At the HSE06 hybrid DFT level, a sheet of H3OBr shows a theoretical width of the largest electronic gap close to EF of 6.348 eV and a theoretical energy gap between occupied and unoccupied states of 6.348 eV.
At the HSE06 hybrid DFT level, Sn5CdTe2S4 (C2/m) (remark: doubtful: it includes the strain energy of another functional's geometry) shows an enthalpy of mixing ΔH_mix from the C2/m end members CdSn5Te6 and CdSn5S6 of 43.38 meV per atom.